First-principles data

compound; system; method; remark; passivation reaction energy (negative if exothermic) exchanging atoms with fcc Al and Si (Fermi level at mid-gap of Si) [eV]
Si dangling bond (backed by two O and one Si) with Al in place of the Si near the interface of SiO2 on Si(001) (model 2); 0.9 angstroms inside the SiO₂ (amorphous) from interface 1; HISS; "one site in one model; the defect moves or rebonds away from this site; a hybrid's energy for a metal is a doubtful reference; not checked against measurements"; -1.44